{"formula": "NiSe", "sg": "P42/mmc", "xc": "r2SCAN", "density [g/cm³]": 6.17, "cohesive energy E_c [eV/atom]": 3.82, "electronic density of states at the Fermi level N(E_F) [per eV per atom]": 0.271, "experiment": "NiSe (mäkinenite, R3m): density 7.23 g/cm³; NiSe (phase not stated): cohesive energy 728 kJ/mol (heats of formation)"}